When LiSrYS3 (space group Cmcm) is calculated with HSE06, the theoretical bandgap is 2.9 eV.
We ran r2SCAN on Hf<sub>5</sub>Sn<sub>3</sub> (space group P6<sub>3</sub>/mcm, #193) and found that its density ρ is 11.87 g/cm³, its energy relative to competing phases is -24 meV per atom, its cohesive energy is 5.63 eV per atom and its total DOS at the Fermi energy is 0.45 per eV per atom.